an unsupported 6-cation-layer (001) slab cleaved from ferroelectric o-Hf$_{0.5}$Zr$_{0.5}$O$_2$ (Pca21) (polar axis c, Hf and Zr in alternate planes, 1×2 cell, with 2 × (OH⁻ added on the positive face and H⁺ added on the negative face), doped with 1 La for Hf and 1 interstitial H per 53 Å² cell, dopants in the outermost cation layer at the polarization's negative face) was studied in r2SCAN on r2SCAN+rVV10 geometries (remark: not checked against measurements), where its doping reaction energy (reactants: H$_2$O and hexagonal La$_2$O$_3$, by-product: monoclinic HfO$_2$) equals -2.119 eV per La.
Within PBEsol on r2SCAN+rVV10 geometries, an unsupported 6-cation-layer (100) slab cleaved from ferroelectric o-ZrO$_2$ (Pca21) (polar axis c, 1×2 cell, bare, doped with 1 La for Zr and 1 interstitial H per 51 Å² cell, dopants in the second cation layer) (remark: not checked against measurements; includes a move of the H to the surface) is found to have a doping reaction energy (reactants: H$_2$O and hexagonal La$_2$O$_3$, by-product: monoclinic ZrO$_2$) of -0.463 eV per La and a ΔE$_{vac}$(doped) − ΔE$_{vac}$(undoped) with ΔE$_{vac}$ taken as dopant-side face minus far face of -1.52 eV.